Ba2InTaO6 (space group Fm-3m), interstitial H | DFT-r2SCAN | binding energy of one added H atom: -3.01 eV | volume that one added H atom takes up: 6.5 Å³ | change of the cell's net moment with one H atom added: 1 μB
PdBe4Zn (space group Pmma), interstitial H | DFT-r2SCAN (remark: in a cell of 24 atoms) | binding energy of one added H atom: -1.18 eV | volume that one added H atom takes up: 4.2 Å³
PtAuGaSi (space group Pmn2<sub>1</sub>), H in an interstitial position (H<sub>i</sub>) | DFT-r2SCAN | binding energy of one added H atom: -0.94 eV | volume that one added H atom takes up: 9.7 Å³ | change of the cell's net moment with one H atom added: 0.00 μB
NaLiCdTe<sub>2</sub> (space group Cmc2<sub>1</sub>), H in an interstitial position (H<sub>i</sub>) | r2SCAN+rVV10 | binding energy of one added H atom: -1.60 eV | volume that one added H atom takes up: 7.9 Å³ | change of the cell's net moment with one H atom added: 1 μB
ZrTaC<sub>2</sub> (space group I4<sub>1</sub>/amd), H in an interstitial position (H<sub>i</sub>) | DFT-r2SCAN | binding energy of one added H atom: -1.50 eV | volume that one added H atom takes up: 3.1 Å³ | change of the cell's net moment with one H atom added: 0.00 μB
ZrCu2Si2 (space group I4/mmm), interstitial H | DFT-r2SCAN | binding energy of one added H atom: -1.57 eV | volume that one added H atom takes up: 4.4 Å³ | change of the cell's net moment with one H atom added: 0.00 μB
Pt4Cu5 (space group I4/mmm), interstitial H | DFT-r2SCAN | binding energy of one added H atom: -0.13 eV | volume that one added H atom takes up: 3.1 Å³ | change of the cell's net moment with one H atom added: 0.00 μB
Er2ScNi2 (space group R-3), interstitial H | DFT-r2SCAN (remark: 4f moments left out) | binding energy of one added H atom: 1.01 eV | volume that one added H atom takes up: -2.0 Å³ | change of the cell's net moment with one H atom added: 0.00 μB
HfPdAuIn (space group F-43m), H in an interstitial position (H<sub>i</sub>) | DFT-r2SCAN | binding energy of one added H atom: -0.66 eV | volume that one added H atom takes up: 3.6 Å³ | change of the cell's net moment with one H atom added: 0.00 μB
Co<sub>8</sub>N (space group Fm-3m), H in an interstitial position (H<sub>i</sub>) | DFT-r2SCAN | binding energy of one added H atom: -0.35 eV | volume that one added H atom takes up: 2.7 Å³ | change of the cell's net moment with one H atom added: -0.61 μB | net moment lost on adding one H atom: 0.61 μB
chalcopyrite BeSiN2 (space group I-42d), interstitial H | DFT-r2SCAN | binding energy of one added H atom: -3.49 eV | volume that one added H atom takes up: 2.5 Å³ | change of the cell's net moment with one H atom added: 1 μB
Ni<sub>6</sub>OsZn (space group Fm-3m), H in an interstitial position (H<sub>i</sub>) | DFT-r2SCAN | binding energy of one added H atom: -0.07 eV | volume that one added H atom takes up: 1.7 Å³ | change of the cell's net moment with one H atom added: -1.03 μB | net moment lost on adding one H atom: 1.03 μB